Zr4BN2 (C2/m, no. 12)
functional: DFT (r2SCAN)
E_f: -1.34 eV/atom

Zr2SnSi3 (Pmmn, no. 59)
functional: Ziman's formula (on r2SCAN's electron-phonon coupling, with PBEsol's spin-orbit correction)
phonon-limited TCR at 300 K (r2SCAN, including any SOC correction): 0.387 % per K

Al2SeS2(112) surface (I41md, no. 109)
functional: DFT (r2SCAN)
specific surface energy: 0.66 J/m^2

SnNbO4 (Cm)
functional: HSEsol
remark: without LO-TO splitting
highest-frequency Γ mode without LO–TO splitting: 849 cm^-1